First-principles data

Q: What does LDA give for the (110) surface of Sc3RhNi2 (P4/mmm) (8.9 Å film)?
A: The vacuum work function is 3.44 eV.

Task: estimate the PBEsol result for Al₆Y (P4/nbm).
Answer: N(E) within ~0.4 eV of E_F 0.296 states/eV per atom

Task: estimate the r2SCAN+rVV10+SOC result for N substituting for Se (site 4 of 4) in Pb5Sn2Se7 (C2/m) (1 in 14) (remark: doubtful: it includes the strain energy of another functional's geometry).
Answer: substitution energy E_sub 3.35 eV

Task: estimate the HISS result for the (110) facet of half-Heusler MgPdSb (6.6 Å slab) (remark: doubtful: it includes the strain energy of another functional's geometry).
Answer: surface energy per unit area 1.01 J m⁻²

Q: What does PBEsol give for a neutral zirconium antisite on the platinum site in Pt₃Ti₂Zr₃ (P6₃/mcm) (supercell size: 32 atoms, reference: pure elements)?
A: The defect formation energy is 3.01 eV.

Task: estimate the vdW-DF2 result for Ag₁₅Au₆Ni₂Zn₁₀ (P1) (long dopant–dopant distance).
Answer: N(E) within ~0.4 eV of E_F 0.340 states/eV per atom

Task: estimate the PBEsol result for Al₂Ir₃Y (P6/mmm).
Answer: N(E) within ~0.4 eV of E_F 0.613 states/eV per atom, Hill-averaged shear modulus G_H 99.66 GPa, E_VRH 254.6 GPa, elastic tensor component C11 329.0 GPa, elastic tensor component C12 105.2 GPa and elastic tensor component C13 129.4 GPa

Q: What does r²SCAN give for a neutral hydrogen interstitial defect in BiMgO₃ (R3̄) (cell size N_atoms = 70)?
A: The largest host-atom relaxation distance is 0.655 Å.